Calculated properties

## Ge2S3Se in Pm, +2% biaxial strain in the (100) plane
B1WC results
calculated E_gap: 1.07 eV

## monoclinic Al2B4AsP5 in Cm
HSE06 results
ΔE_mix vs. P3m1 AlB2As3 and P3m1 AlB2P3: -0.678 meV per atom